SrCo$_2$Ga$_2$ [Fddd] was studied in mBEEF (remark: doubtful: it includes the strain energy of another functional's geometry), where its formation enthalpy equals -0.2 eV per atom.

Within DFT-r2SCAN, Zr4B3C [Pm-3m] is found to have a formation enthalpy of -0.6 eV per atom.

Within MACE-MPA-0 (machine-learned potential), SrLaInO$_4$ [I4mm] is found to have a formation enthalpy of -2.6 eV per atom.

Within MACE-MPA-0 (machine-learned potential), Ca$_2$HfGeO$_6$ [I4/m] is found to have a formation enthalpy of -3.0 eV per atom.